{"compound": "Cu2ZnSnSe4", "space_group": "I-42m", "system": "I substituting for Se, 1 in 20", "method": "PBEsol", "remark": "doubtful", "total spin moment ms of the cell [Bohr magnetons]": 0.110, "maximum local spin moment [Bohr magnetons]": 0.016}